First-principles data

theta-Al₂O₃, vacancy–Ga complex (V(O)–Ga(Al)), charge +1, spin 1/2, on the Al site with 4 O at a mean 1.77 Å and the O site with 3 Al at a mean 1.83 Å, about Cs symmetry, nucleus: O with 4 Al at 1.85 to 2.00 Å, 4.05 Å from the atom with the most spin
functional: HSE06
remark: this charge is never the stable one; the sign means little, as η is near 1
¹⁷O CQ: -1.85 MHz
EFG asymmetry (Vxx − Vyy)/Vzz: 0.95